Computed values

| Crystal | System | Functional | Remark | Hf 4f7/2 binding energy (referenced to the vacuum level of the adsorbate-free surface, calibrated to one measured line) [eV] |
|---|---|---|---|---|
| hydroxylated m-HfO₂(001) at a bridging OH coverage of 7.6 nm⁻² | surface Hf atom (bonded to 6 O, and to O of the adsorbate; 1.1 Å below the adsorbate-free surface's top heavy atom) beside intact adsorbed acetic acid, surface coverage 0.95 nm⁻² | PBEsol ΔSCF on r2SCAN+rVV10 geometries | its lab check passed, but had no case like this; its calibration, in a metal, may not carry over; at best metastable, as a reacted form is lower; less sure for a transition metal in a compound | 21.07 |